{"compound": "rhombohedral Na3Ag5F8", "space_group": "#166", "method": "r²SCAN shifted to the HSE06 gap", "refractive index for 589 nm light polarised normal to the c axis": 1.73, "c-axis refractive index at 589 nm": 1.72}
{"compound": "Rb4ZnSi2O7", "space_group": "P-1", "method": "r²SCAN shifted to the HSE06 gap", "589 nm refractive index for polarization 26° off the c-axis": 1.58, "principal refractive index at 589 nm (17° from a)": 1.59, "refractive index at 589 nm for light polarized at 46° to b": 1.61}
{"compound": "monoclinic C4H7NO4", "space_group": "#4", "method": "r²SCAN+rVV10 shifted to the HSE06 gap", "index of refraction along b at a wavelength of 589 nm": 1.53, "589 nm refractive index for polarization 5° off the c-axis": 1.64, "refractive index (589 nm, nearly ⊥ bc plane)": 1.71}
{"compound": "rhombohedral GaSnCl3", "space_group": "#148", "method": "r²SCAN+rVV10 shifted to the HSE06 gap", "refractive index for 589 nm light polarised normal to the c axis": 2.21, "c-axis refractive index at 589 nm": 2.28}
{"compound": "Tl4BiF7", "space_group": "C2/m", "method": "r²SCAN+rVV10 shifted to the HSE06 gap", "index of refraction along b at a wavelength of 589 nm": 1.95, "refractive index along c* at a wavelength of 589 nm": 2.00, "a-axis refractive index at 589 nm": 2.11}
{"compound": "orthorhombic Rb3Cd2Cl4F3", "space_group": "#44", "method": "r²SCAN+rVV10 shifted to the HSE06 gap", "a-axis refractive index at 589 nm": 1.61, "index of refraction along b at a wavelength of 589 nm": 1.65, "c-axis refractive index at 589 nm": 1.67}
{"compound": "orthorhombic Co2PaReO8", "space_group": "#65", "method": "r²SCAN+U shifted to the HSE06 gap", "a-axis refractive index at 589 nm": 3.02, "index of refraction along b at a wavelength of 589 nm": 2.70, "c-axis refractive index at 589 nm": 3.04}
{"compound": "monoclinic Na2Pb3Te4", "space_group": "#12", "method": "r²SCAN shifted to the HSE06 gap + SOC", "589 nm refractive index for polarization 60° off the c-axis": 3.55, "index of refraction along b at a wavelength of 589 nm": 4.48, "principal refractive index at 589 nm (22° from a)": 4.98}
{"compound": "trigonal Ba3Cr2H12", "space_group": "#164", "method": "r²SCAN shifted to the HSE06 gap", "refractive index for 589 nm light polarised normal to the c axis": 1.94, "c-axis refractive index at 589 nm": 1.92}
{"compound": "RhPBr2", "space_group": "P3m1", "method": "r²SCAN+rVV10 shifted to the HSE06 gap", "refractive index for 589 nm light polarised normal to the c axis": 3.13, "c-axis refractive index at 589 nm": 2.99}
{"compound": "monoclinic GaUI4", "space_group": "#12", "method": "r²SCAN+rVV10 shifted to the HSE06 gap", "index of refraction along b at a wavelength of 589 nm": 2.17, "refractive index (589 nm, nearly ⊥ bc plane)": 2.18, "589 nm refractive index for polarization 3° off the c-axis": 2.37}
{"compound": "orthorhombic Sr2CaAsN", "space_group": "#74", "method": "r²SCAN+rVV10 shifted to the HSE06 gap", "a-axis refractive index at 589 nm": 2.99, "index of refraction along b at a wavelength of 589 nm": 2.95, "c-axis refractive index at 589 nm": 3.03}